{"formula": "a single Mo adatom on Mo(110) with Ga in a quarter of its top layer", "xc": "transition-state theory on r2SCAN+rVV10", "remark": "not checked against measurements; the added element's arrangement is assumed; the prefactor is assumed, and may be tenfold off", "surface exchange rate per path for the adatom at 25 °C [s⁻¹]": 1.6e-07, "surface exchange rate per path for the adatom at 100 °C [s⁻¹]": 0.0012, "surface exchange rate per path for the adatom at 250 °C [s⁻¹]": 30, "surface exchange rate per path for the adatom at 400 °C [s⁻¹]": 8400}
{"formula": "lone Ir ad-atom on W(211)", "xc": "transition-state theory on RPBE with PBEsol's prefactor", "remark": "the same calculation in r2SCAN+rVV10 missed its lab check on barriers; the prefactor is assumed, and may be tenfold off", "surface exchange rate per path for the adatom at 25 °C [s⁻¹]": 2.6e-17, "surface exchange rate per path for the adatom at 100 °C [s⁻¹]": 1.6e-11, "surface exchange rate per path for the adatom at 250 °C [s⁻¹]": 6.2e-05, "surface exchange rate per path for the adatom at 400 °C [s⁻¹]": 0.28}
{"formula": "single Ru adatom on Cu(111) with Sb in a quarter of its top layer", "xc": "transition-state theory on RPBE with r2SCAN+rVV10's prefactor", "remark": "not checked against measurements; the adatom is metastable, as it's lower once it enters or rearranges the surface; the added element's arrangement is assumed; the prefactor is assumed, and may be tenfold off", "surface exchange rate per path for the adatom at 25 °C [s⁻¹]": 31, "surface exchange rate per path for the adatom at 100 °C [s⁻¹]": 4800, "surface exchange rate per path for the adatom at 250 °C [s⁻¹]": 1.5e+06, "surface exchange rate per path for the adatom at 400 °C [s⁻¹]": 3.6e+07}
{"formula": "single Ru adatom on Co(0001) with Sn in a quarter of its top layer", "xc": "transition-state theory on RPBE", "remark": "not checked against measurements; the added element's arrangement is assumed; the prefactor is assumed, and may be tenfold off", "surface exchange rate per path for the adatom at 25 °C [s⁻¹]": 4.6e-10, "surface exchange rate per path for the adatom at 100 °C [s⁻¹]": 1e-05, "surface exchange rate per path for the adatom at 250 °C [s⁻¹]": 0.92, "surface exchange rate per path for the adatom at 400 °C [s⁻¹]": 520}